With r2SCAN, we obtain for La4CoIn (space group C2/m) a mean La Bader volume of 29.0 Å^3, a mean Co Bader volume of 21.1 Å^3 and a mean In Bader volume of 43.2 Å^3.
With r2SCAN, we obtain for the 121Sb Mössbauer spectrum of tetragonal YTiSb (space group I4/mmm) a Sb isomer shift relative to InSb of 2.14 mm/s, a Mössbauer quadrupole coupling of antimony of -1.19 mm/s, an antimony electric field gradient (Vzz) of 2.71 ×10²¹ V/m² and an EFG asymmetry (Sb) of 0.42.
With r2SCAN+U, we obtain for monoclinic LiNi(CO3)(SO4) (space group P21) an electron effective mass for density of states calculations of 24 mₑ, a conduction band effective density of states Nc at 300 K of 2.9e+21 per cm³, an energy of the next same-spin conduction band above the lowest conduction band of 0.00 eV, a hole effective mass of 4.2 mₑ, a hole DOS effective mass of 7.6 mₑ and a NV (300 K) of 5.3e+20 per cm³.
With r2SCAN, we obtain for rhombohedral Y8PtSe4S3 (space group R-3m) (remark: metallic, and in good metals electrons carry most of the heat) a ratio of bulk modulus to shear modulus of 1.70, a P-wave velocity VP of 4.92 km s⁻¹, a transverse wave speed cT of 2.82 km s⁻¹, an average elastic wave velocity vm of 3.14 km s⁻¹, a Debye characteristic temperature of 327 K and a κL,min of 0.72 W/(m K).
Calculations on L12 TiPt3 (space group Pm-3m) with r2SCAN yield a real part of the relative permittivity at 633 nm of 22 and an ε″(633 nm) of 47.
Measurements on RbH2PO4 (I-42d) find a refractive index of 1.5046 (at 650 nm, in the basal plane). With r2SCAN shifted to the HSE06 gap, we obtain for monoclinic RDP (space group P21/m) a RI at 589 nm (along b) of 1.50, a refractive index n for 589 nm light polarised at 9° to the c axis of 1.52 and a 589 nm index of refraction with vibration direction approximately normal to (100) of 1.54.
With r2SCAN, we obtain for YbRhAl (space group Pnma) a mean Yb Bader volume of 15.8 Å^3, a mean Rh Bader volume of 29.8 Å^3 and a mean Al Bader volume of 10.4 Å^3.
With r2SCAN, we obtain for hexagonal HfPdGe (space group P-62m) a formation energy per atom of -0.8 eV atom⁻¹.
With r2SCAN+SOC, we obtain for triclinic Ca4TiN4 (space group P-1) a valence-band spin splitting Δv of 0.00 meV, a spin-splitting parameter α of the valence band of 0.00 eV Å, a spin-orbit-induced spin splitting in the conduction band of 0.00 meV and a CB spin-splitting coefficient α of 0.00 eV Å.
Calculations on monoclinic MnP2S6 (space group C2) with r2SCAN+rVV10 yield a NN P–S separation of 2.03 Å and a NN Mn–S separation of 2.38 Å.
Calculations on orthorhombic Sr2CoInO5 (space group Cmc21) with r2SCAN+U yield a largest spin magnetic moment in an atom-centered sphere of 2.75 μB and a ΔE (lowest non-altermagnetic order minus lowest altermagnetic order) of -87 meV per magnetic atom.
Calculations on monoclinic Li2MnIrO6 (space group C2) with r2SCAN+U yield a hole mass along the a-axis of 2.2 mₑ, a hole effective mass along the b axis of 3.6 mₑ and a hole effective mass mh* normal to the (001) plane of 46 mₑ.